First-principles data

[r²SCAN+rVV10] SrI (Ibam): energy of formation = -1.3 eV/atom
[r²SCAN+U] Cu2CrVO4 (P2/m): energy of formation = -1.8 eV/atom